formula  space group  functional  remark  formation energy [eV/atom]
ScAgCd2  Fm-3m, No. 225  SevenNet-l3i5 (machine-learned potential)  -  -0.22
Ti2InGa  P4/mmm, No. 123  r²SCAN  -  -0.40
NbSn2  P6422  r²SCAN  -  -0.08
Cs2CdSnTeSe3  Cmc21  HSE  -  -0.90
Sc2Co3Si  P6_3/mmc, No. 194  WC  doubtful: it includes the strain energy of another functional's geometry  -0.67
CS2  Pnma, No. 62  SevenNet-0+D3(BJ) (machine-learned potential)  doubtful: it relaxed to a cell whose proportions differ from the given one's by over 8%  0.20
Fe8CoNi  P3m1  r²SCAN  -  0.12
UTi2  Fd-3m  DFT-LDA  -  0.33
MgAu8  I4/mmm  MACE-MPA-0 (machine-learned potential)  -  -0.18
Hf2AuAl  I4/mmm, No. 139  HSE  doubtful: it includes the strain energy of another functional's geometry  -0.41
HgGaF5  Immm, No. 71  r²SCAN  -  -2.31
La2AsBi  Fd-3m, No. 227  GGA-PBEsol  -  -1.28